First-principles data

r²SCAN+rVV10 on rescaled r²SCAN geometries gives interstitial P in Ni3Al (Pm-3m) (under 1 bar of P2, if no compound forms) (remark: not checked against measurements; run without spin, though r2SCAN would give the crystal moments; beyond the dilute limit, so only a formal value) a log₁₀ solubility of P (P/host atomic ratio) at 100 °C of 2.4 and a log₁₀ solubility of P (P/host atomic ratio) at 400 °C of -1.2.